Computed values

HSE06 hybrid DFT gives Li substituting for Mg in Mg4NiCu in P4/mcc (6.25% Li) a density of states within about 0.4 eV of the Fermi level of 0.314 states/eV per atom.

MGGAC gives a zinc dopant on a silicon site in hexagonal pentatitanium trisilicide (substitution level 1/18) a density of states within about 0.4 eV of the Fermi level of 0.631 states/eV per atom.

r2SCAN meta-GGA gives a zirconium dopant on a titanium site in NiAs-type titanium monoselenide (substitution level 1/18) a density of states within about 0.4 eV of the Fermi level of 0.665 states/eV per atom.

DFT-LDA gives a neutral vanadium vacancy in triclinic TiAlV₂C₄ in P1̄ (32 atoms per supercell) a density of states within about 0.4 eV of the Fermi level of 0.321 states/eV per atom.

optB86b-vdW predicts that TiCu2Ge in P4/mmm has a density of states within about 0.4 eV of the Fermi level of 0.586 states/eV per atom.

HSEsol gives the neutral hydrogen interstitial in cubic HfZrMoZn in F4̄3m (32 atoms per supercell) a density of states within about 0.4 eV of the Fermi level of 0.598 states/eV per atom.

rVV10 gives an iodine dopant on a chlorine site in tetragonal BaBi₄O₆Cl₂ in I4/mmm (substitution level 1/4) a density of states within about 0.4 eV of the Fermi level of 0.207 states/eV per atom.

DFT (PBEsol) gives a nickel dopant on a manganese site (site 2 of 2) in hexagonal Mn₆GaGe in P6̄m2 (substitution level 1/18) (remark: doubtful: the cells may be in different spin or electronic states, so their differences needn't come from the stated change) a density of states within about 0.4 eV of the Fermi level of 1.118 states/eV per atom, a spin polarisation near the Fermi level of 26.35 %, a net spin moment of the cell of 18.89 μB and a largest spin moment on one atom of 2.158 μB.

HSE03 predicts that the neutral nitrogen interstitial in tetragonal Rh₄Cu₅ in I4/mmm (27 atoms per supercell) has a density of states within about 0.4 eV of the Fermi level of 0.669 states/eV per atom.

r2SCAN meta-GGA predicts that a cobalt dopant on a gold site in L12 Au₃Cu (substitution level 1/24) has a density of states within about 0.4 eV of the Fermi level of 0.292 states/eV per atom, a spin polarisation near the Fermi level of -3.53 %, a net spin moment of the cell of 2.059 μB and a largest spin moment on one atom of 2.068 μB.

r2SCAN meta-GGA gives a cobalt dopant on a rhodium site in hexagonal Mg₃Rh₂PdIn₃ in P6̄2m (substitution level 1/6) a density of states within about 0.4 eV of the Fermi level of 0.435 states/eV per atom, a spin polarisation near the Fermi level of -3.76 %, a net spin moment of the cell of 1.252 μB and a largest spin moment on one atom of 1.456 μB.

rev-vdW-DF2 predicts that a boron dopant on a nitrogen site (site 1 of 2) in hexagonal dichromium nitride (B doping level: 16.7%) has a density of states within about 0.4 eV of the Fermi level of 1.120 states/eV per atom.

DFT (PBEsol) predicts that tetragonal ScZrRuAg in P4mm has a density of states within about 0.4 eV of the Fermi level of 0.802 states/eV per atom.

AM05 gives MgY6Ru5 in C2/m a density of states within about 0.4 eV of the Fermi level of 0.687 states/eV per atom.

r2SCAN meta-GGA predicts that tetragonal Co₂AuTe₄ in I4₁/amd has a density of states within about 0.4 eV of the Fermi level of 0.343 states/eV per atom.

rVV10 gives a bromine dopant on a tellurium site (site 1 of 4) in trigonal TaMoSe₂Te₂ in P3m1 (substitution level 1/12) a density of states within about 0.4 eV of the Fermi level of 0.631 states/eV per atom and a spin polarisation near the Fermi level of -0.90 %.